Calculated properties

According to transition-state theory with Eckart tunneling on PBE0-D3(BJ)//ωB97X-D3(BJ), the gas-phase reaction Hf(CH3)2Cp2 + SiH3NHSiH3 → Hf(N(SiH3)2)(CH3)Cp2 + CH4 (second reactant: a molecular model of an imide bridge; surface modeled: silicon nitride) (remark: not checked against measurements) has a log10 of the rate constant in cm³ molecule⁻¹ s⁻¹ (100 °C, high-pressure limit) of -24.5, a log10 of the rate constant in cm³ molecule⁻¹ s⁻¹ (200 °C, high-pressure limit) of -23.1, a log10 of the rate constant in cm³ molecule⁻¹ s⁻¹ (300 °C, high-pressure limit) of -22.1 and a log10 of the rate constant in cm³ molecule⁻¹ s⁻¹ (400 °C, high-pressure limit) of -21.3. According to ωB97M-V/SMD//B3LYP-D4, the aqueous cleavage of the Si-O bond of Si(OH)2(O⁻)-OSiH3 (a cluster model of SiO2 in an alkali) by OH⁻ (plus 3 explicit H2O, etchant conc. 1 M, proceeding associatively) (remark: this method missed its lab check; continuum solvation is poor at so high a charge) has a Gibbs energy of the reactant complex relative to the separated reactants (25 °C) of 0.8 kJ/mol, a Gibbs energy of the first transition state relative to the separated reactants (Si-O forms, 25 °C) of 53.5 kJ/mol, a Gibbs energy of the intermediate relative to the separated reactants (adduct, 25 °C) of 37.9 kJ/mol, a Gibbs energy of the second transition state relative to the separated reactants (Si-O breaks, 25 °C) of 39.1 kJ/mol and a Gibbs energy of the product complex relative to the separated reactants (25 °C) of -8.2 kJ/mol. According to HSE06 on r2SCAN geometries, an O atom (of a hydroxyl; neighbours Ga at 1.85 Å (which has 4 O), Ga at 2.01 Å (6 O); H at 1.006 Å; 1.01 Å from the defect) at interstitial H (charge -1; as a hydroxyl; nearest metals Ga at 2.2 Å, Ga at 2.5 Å, Ga at 2.7 Å, Zn at 2.8 Å and In at 3.0 Å) in amorphous InGaZnO4 (remark: such values missed their lab check; a learned potential made the glass; metals trap two of the electrons, and in HSE06 such forms are almost never as stable as charge +1; includes a lasting rearrangement of the glass) has a quadrupole coupling C_Q of ¹⁷O of 5.85 MHz and a field-gradient asymmetry η of 0.18. At the PBE0-D3(BJ)//ωB97X-D3(BJ) level, the dissociation of Ru(O)H into RuH and O in the gas phase (remark: not checked against measurements) shows a bond dissociation energy at 0 K of 4.79 eV. At the LAK on r2SCAN geometries level, an In atom (bonded to 6 O at 2.09 to 2.26 Å) in amorphous In-Ga-Zn-O (In:Ga:Zn = 5:1:3) (quenched sample no. 1, free of defects) (remark: such values missed their lab check, which had only other elements; a learned potential made the glass) shows a quadrupole coupling C_Q of ¹¹⁵In of 112 MHz. At the r2SCAN+rVV10 level, the reaction OH* + aniline → NHPh* + H2O on amorphous Si2N2O with 1.7 NH2, 3.4 OH and 3.4 NH per nm² (1.18 nm² cell) (remark: not checked against measurements; its edge-sharing tetrahedra may be unusually reactive; one patch of a glass that a learned potential made; the slab has a lower form) shows a reaction energy (from the separated reactants to the adsorbed products) of -0.39 eV, a reaction energy (from the separated reactants to the separated products) of 0.13 eV and a desorption energy of the gaseous product of 0.52 eV. At the r2SCAN+rVV10 level, the ligand transfer F* + BCl3 → Cl* + BFCl2, which hands Cl to a top Si atom (originally bonded to 3 O and 1 F) on crystalline SiO2 in the α-cristobalite form, (101) face, with 4.9 F atoms/nm² (1.63 nm² supercell) shows a Bader charge of the reacting Si atom at the transition state of 3.31 e, a Bader charge of the reacting F atom at the transition state of -0.88 e, a Bader charge of the reacting B atom at the transition state of 2.17 e and a Bader charge of the reacting Cl atom at the transition state of -0.67 e. At the r2SCAN+rVV10 level, a slab of Si0.5Ge0.5(100)-(2×1) with each dimer atom's dangling bond saturated by one H and a further 3.3 O atoms adsorbed per nm² (1.23 nm² supercell) (remark: a rebuilt layer, which a real surface needn't reach; one random arrangement of the alloy) shows a number of broken back bonds in the cell of 4. At the r2SCAN + spin-orbit coupling + Boltzmann transport with a constant relaxation time level, YRh2Si2 (I4/mmm) (r2SCAN structure) (remark: the same calculation in r2SCAN missed its lab check on Hall coefficients for a constant mean free path) shows an ordinary weak-field Hall coefficient at 295 K (negative if electron-like) (field along a) of 6.65 ×10⁻¹⁰ m³/C, an ordinary weak-field Hall coefficient at 295 K (negative if electron-like) (field along c) of 6.44 ×10⁻¹⁰ m³/C and an ordinary weak-field Hall coefficient at 295 K (negative if electron-like) (averaged over directions) of 6.58 ×10⁻¹⁰ m³/C. According to r2SCAN+rVV10, the P21/c monoclinic phase of Hf0.5Zr0.5O2 with Sm dopants at 12.5% of cation sites and charge-neutralizing O vacancies at 3.12% of sites (fully relaxed, single Hf14Zr14Sm4O62 SQS) (remark: not checked against measurements) has a Hill bulk modulus of 180 GPa and a Hill shear modulus of 87 GPa. At the r2SCAN+rVV10 level, the reaction [C4H7O]* + RuCp2 → C5H5* + [C4H7O]Ru(C5H5)* (RuCp2 = bis(cyclopentadienyl)ruthenium) at a full inhibitor layer of butanal (bound by butanal → C4H7O* + ½ H2; 5.6 per nm²), less one molecule per cell, on bare TiN(100) (1.78 nm² cell) (remark: not checked against measurements; from a constrained structure, not a true saddle; the constraint may raise the top) shows a transition-state energy (relative to the separated reactants) of 2.86 eV and an activation barrier (from the adsorbed state) of 3.51 eV. At the r2SCAN level, an isolated 0.8 nm thick (100) slab of CuAl2 (I4/mcm, tetragonal) (8 atomic planes, both surfaces truncated at the Al plane 1.09 Å above the next Al plane, current in the [001] direction at 300 K, site-projected within atomic spheres) shows a share of the ballistic conductance (layer 1 from the top, Al) of 8.3 %, a share of the ballistic conductance (layer 2 from the top, Al) of 10.5 %, a share of the ballistic conductance (layer 3 from the top, Cu) of 23.3 % and a share of the ballistic conductance (layer 4 from the top, Al) of 8.0 %.